First-principles data

We ran HSE06 on the (100) tetragonal CrMoNb6 surface in I4/mmm (4.5 Å film) (remark: doubtful: it includes the strain energy of another functional's geometry) and found that its surface energy γ is 2.5 J m-2.